First-principles data

Task: estimate the vdW-DF-cx result for monoclinic TaZrTe2S2 in #10.
Answer: formation energy -1.0 eV per atom

Q: What does PET-OMat-S (machine-learned potential) give for cubic TaTi3 in #225?
A: The formation energy is 0.1 eV per atom.

Task: estimate the PBE result for Ba2ZrNbO6 in P4/mmm.
Answer: lattice constant a 4.171 Å and lattice constant c 8.365 Å

Q: What does PBE give for a (111)-oriented film of Cu3Ni (~8 Å thick, outermost Cu replaced by Pt)?
A: The work function is 5.5 eV.

Task: estimate the MACE-MPA-0 (machine-learned potential) result for CuInGe2O6 in R3.
Answer: volume 11 Å³ per atom

Q: What does PBE+D3(BJ) give for a free-standing 2D crystal of monoclinic HfSn2S6 in #12 (2 layers thick)?
A: The electron affinity is 5.6 eV.

Q: What does PBEsol give for a bismuth-for-tellurium substitution in trigonal Pb3SSeTe in #156 (1 out of 4)?
A: The calculated gap between filled and empty levels is 0.000 eV.

Task: estimate the PET-MAD-S 1.6 (machine-learned potential) result for monoclinic In5P3As2 in #8.
Answer: elastic Debye temperature 259.1 K

Task: estimate the PBE result for a (11-20)-oriented surface of hexagonal Cr2CO in #187 (film thickness 5.4 Å) (remark: doubtful).
Answer: surface energy 1.9 J/m²

Q: What does PBE give for a (010)-oriented surface of orthorhombic PtNiGe2 in #26 (film thickness 6.0 Å)?
A: The work function is 4.7 eV.

Task: estimate the PW91 result for a (010)-oriented surface of orthorhombic TiGeO4 in #65 (film thickness 6.4 Å) (remark: doubtful: it includes the strain energy of another functional's geometry).
Answer: surface energy 0.6 J/m²

Task: estimate the AM05 result for a neutral germanium antisite on the zirconium site in tetragonal Zr2GeSiO8 in #115 (calculated in a cell of 24 atoms).
Answer: calculated widest gap near the Fermi level 3.967 eV and calculated gap between filled and empty levels 3.967 eV

Q: What does LDA (VWN) give for the (110) surface of CsCl-type MgPd in Pm-3m (6.8 Å film)?
A: The density of states within about 0.2 eV of the Fermi level is 0.389 states/eV per atom.

Task: estimate the LDA result for the (11-20) surface of CuPt-ordered GaAlAs2 in R3m (6.0 Å film).
Answer: surface energy 0.9 J/m²

Q: What does LDA give for a (0001)-oriented film of Ni2In3 (ca. 10 Å thick)?
A: The lattice constant a is 4.303 Å, the mean distance to the nearest neighbour is 2.591 Å and the height between the outermost atoms is 8.833 Å.

Q: What does LDA give for a (11-20)-oriented surface of rhombohedral Sn2SeTe in #166 (film thickness 8.7 Å)?
A: The electron affinity is 4.3 eV.